DFT results

Calculations on a surface Ir atom (bonded to 9 Ir, and to Xe of the adsorbate; level with the adsorbate-free surface's top heavy atom) beside reacted XeF2 (split into Xe (on Ir) and 2 × F (on Ir)) on bare (111)-oriented iridium surface (adsorption density 0.98 nm⁻²) with r2SCAN ΔSCF on r2SCAN+rVV10 geometries (remark: its lab check passed, but had no case like this; other products may be lower) yield a core-level Ir 4f7/2 binding energy (from the Fermi level, calibrated to one measured line) of 60.36 eV, a core-level Ir 4f7/2 binding-energy shift (relative to the substrate's own line) of -0.45 eV, an initial-state part of the Ir 4f7/2 shift (relative to the substrate's own line) of -0.43 eV and a final-state (screening) part of the Ir 4f7/2 shift (relative to the substrate's own line) of -0.02 eV.